{"compound": "Hf2Co2Zn", "space_group": "Immm, no. 71", "method": "r2SCAN", "sizes of spin moments (with spin-orbit coupling, Co) [μB]": 0.84}
{"compound": "Li4NiWO6", "space_group": "C2, no. 5", "method": "r2SCAN+U", "sizes of spin moments (with spin-orbit coupling, Ni) [μB]": 1.67, "net spin moment (with spin-orbit coupling) [μB per formula unit]": 2.00}
{"compound": "KCdPaCl6", "space_group": "P-31c, no. 163", "method": "r2SCAN+rVV10", "sizes of spin moments (with spin-orbit coupling, Cd) [μB]": 0.34, "sizes of spin moments (with spin-orbit coupling, Pa) [μB]": 0.98, "net spin moment (with spin-orbit coupling) [μB per formula unit]": 1.93}
{"compound": "FeRh2Pt8", "space_group": "C2/m, no. 12", "method": "r2SCAN", "sizes of spin moments (with spin-orbit coupling, Fe) [μB]": 3.51, "sizes of spin moments (with spin-orbit coupling, Rh) [μB]": 0.66, "sizes of spin moments (with spin-orbit coupling, Pt) [μB]": 0.28, "net spin moment (with spin-orbit coupling) [μB per formula unit]": 6.88}